Computed values

compound & symmetry & system & method & remark & result \\
\hline
La4RhO7 & No. 12 & neutral La self-interstitial, supercell of 36 atoms & PBEsol & - & density of electronic states g(E) within roughly 0.4 eV on either side of the Fermi level 0.005 states/eV per atom \\
La3YNi8 & Cm & neutral Ni vacancy (site 4 of 4), 36-atom cell & r2SCAN+rVV10 & - & density of electronic states g(E) within roughly 0.4 eV on either side of the Fermi level 0.650 states/eV per atom \\
AgSn2Sb3 & No. 9 & Sn-site Ga (site 2 of 2), 1 of 12 replaced & r2SCAN & - & density of electronic states g(E) within roughly 0.4 eV on either side of the Fermi level 0.190 states/eV per atom \\
InGa3AsSb3 & No. 8 & neutral In vacancy, supercell of 32 atoms & r2SCAN & - & density of electronic states g(E) within roughly 0.4 eV on either side of the Fermi level 0.358 states/eV per atom \\
MAX-phase Ti2GaC & - & Ga-site Mn, 1 of 8 replaced & PBEsol & - & density of electronic states g(E) within roughly 0.4 eV on either side of the Fermi level 0.486 states/eV per atom; DOS spin polarization near EF -1.06 %; total magnetic moment per cell 3.759 μB; max. atomic spin moment ms 3.567 μB \\
V3SnO8 & No. 3 & neutral O vacancy (site 3 of 4), supercell of 24 atoms & r2SCAN & - & density of electronic states g(E) within roughly 0.4 eV on either side of the Fermi level 0.263 states/eV per atom; DOS spin polarization near EF 99.82 %; total magnetic moment per cell 8 μB; max. atomic spin moment ms 1.556 μB \\
Hf2TiInC & P4/mmm & - & PBEsol & - & density of electronic states g(E) within roughly 0.4 eV on either side of the Fermi level 0.644 states/eV per atom \\
Ir5InAl4 & No. 123 & In-site Tl, 1 of 4 replaced & r2SCAN+SOC & - & density of electronic states g(E) within roughly 0.4 eV on either side of the Fermi level 0.211 states/eV per atom \\
NiAg8In5 & Pm & - & PBEsol & - & density of electronic states g(E) within roughly 0.4 eV on either side of the Fermi level 0.342 states/eV per atom \\
La2Zn4SnGe3 & No. 115 & neutral Sn on the Ge site (4-fold site), supercell of 30 atoms & MS0 & - & density of electronic states g(E) within roughly 0.4 eV on either side of the Fermi level 0.397 states/eV per atom \\
Ta3B4 & No. 71 & - & OFR2 & - & density of electronic states g(E) within roughly 0.4 eV on either side of the Fermi level 0.272 states/eV per atom \\
CaFe2Al3 & No. 63 & neutral Al vacancy (8-fold site), supercell of 24 atoms & HSE06 & - & density of electronic states g(E) within roughly 0.4 eV on either side of the Fermi level 0.337 states/eV per atom; DOS spin polarization near EF -1.77 %; total magnetic moment per cell 18.89 μB; max. atomic spin moment ms 2.653 μB \\
Ta3Ru & No. 223 & neutral Ta vacancy, supercell of 32 atoms & r2SCAN+SOC & - & density of electronic states g(E) within roughly 0.4 eV on either side of the Fermi level 0.687 states/eV per atom \\
Au & - & substitutional Ag impurity, 12.5% Ag-doped & HSE06 & - & density of electronic states g(E) within roughly 0.4 eV on either side of the Fermi level 0.257 states/eV per atom \\
Zr8In2C3N3 & No. 164 & - & vdW-DF-cx & - & density of electronic states g(E) within roughly 0.4 eV on either side of the Fermi level 0.272 states/eV per atom \\
Ir3Cu2 & No. 166 & Ir-site Mn (next to 6 Cu and 6 Ir), 1 of 21 replaced & BEEF-vdW & - & density of electronic states g(E) within roughly 0.4 eV on either side of the Fermi level 0.853 states/eV per atom; DOS spin polarization near EF -0.66 %; total magnetic moment per cell 4.558 μB; max. atomic spin moment ms 3.392 μB \\
CoS & P-3m1 & Bi substituting for Co, 1 in 18 & BLYP & - & density of electronic states g(E) within roughly 0.4 eV on either side of the Fermi level 1.020 states/eV per atom; DOS spin polarization near EF -13.59 %; total magnetic moment per cell 11.13 μB; max. atomic spin moment ms 1.393 μB \\
Ba2Sr2Cu & P4/mmm & Au substituting for Cu, 12.5% Au & HSE06 & - & density of electronic states g(E) within roughly 0.4 eV on either side of the Fermi level 0.874 states/eV per atom \\
Ta2Fe3Ga & No. 194 & - & PBEsol & - & density of electronic states g(E) within roughly 0.4 eV on either side of the Fermi level 0.886 states/eV per atom; DOS spin polarization near EF 6.03 %; max. atomic spin moment ms 1.558 μB \\
ScHfRhCo & No. 216 & Rh-site Au, 1 of 8 replaced & r2SCAN & - & density of electronic states g(E) within roughly 0.4 eV on either side of the Fermi level 0.467 states/eV per atom; DOS spin polarization near EF 29.55 %; total magnetic moment per cell 9.887 μB; max. atomic spin moment ms 1.533 μB \\
La2Pt3Zn2 & No. 11 & neutral La vacancy (12-fold site), supercell of 28 atoms & AM05 & - & density of electronic states g(E) within roughly 0.4 eV on either side of the Fermi level 0.443 states/eV per atom \\
Mg3Y2 & No. 123 & - & HSE06 & - & density of electronic states g(E) within roughly 0.4 eV on either side of the Fermi level 0.648 states/eV per atom \\
NbW2MoS8 & Pmm2 & neutral Nb interstitial, 24-atom cell & LDA & doubtful: the cells may differ in a second way, such as a distortion that only some of them made, so their differences needn't come from the stated change & density of electronic states g(E) within roughly 0.4 eV on either side of the Fermi level 0.271 states/eV per atom \\
Sc14HfTi & No. 38 & - & WC & - & density of electronic states g(E) within roughly 0.4 eV on either side of the Fermi level 1.659 states/eV per atom \\
Ni6Sb & P4/mmm & neutral Ni vacancy (site 2 of 3), 28-atom cell & r2SCAN & - & density of electronic states g(E) within roughly 0.4 eV on either side of the Fermi level 0.959 states/eV per atom; DOS spin polarization near EF -55.46 %; total magnetic moment per cell 11.12 μB; max. atomic spin moment ms 0.914 μB \\
Nb2Mn3Pd & No. 194 & Pd-site Pt, 1 of 6 replaced & HISS & - & density of electronic states g(E) within roughly 0.4 eV on either side of the Fermi level 0.677 states/eV per atom \\
RhPdCu6 & No. 123 & - & r2SCAN & - & density of electronic states g(E) within roughly 0.4 eV on either side of the Fermi level 0.641 states/eV per atom \\
BaZn2Sb2 & I4/mmm & - & BEEF-vdW & - & density of electronic states g(E) within roughly 0.4 eV on either side of the Fermi level 0.179 states/eV per atom \\
SnGe4Si & P1 & As substituting for Sn (next to 2 Ge and 2 Si), 1 in 4 & rev-vdW-DF2 & - & density of electronic states g(E) within roughly 0.4 eV on either side of the Fermi level 0.159 states/eV per atom \\
Sc4SbS2 & No. 11 & S-site Se, 1 of 8 replaced & vdW-DF-cx & - & density of electronic states g(E) within roughly 0.4 eV on either side of the Fermi level 0.609 states/eV per atom \\
La2AgAl7 & P-4m2 & Zn substituting for Al (site 2 of 5), 1 in 28 & HSE06 & - & density of electronic states g(E) within roughly 0.4 eV on either side of the Fermi level 0.250 states/eV per atom \\
SnGeSi6 & No. 156 & neutral Ge on the Sn site, supercell of 32 atoms & PBEsol & - & density of electronic states g(E) within roughly 0.4 eV on either side of the Fermi level 0.089 states/eV per atom \\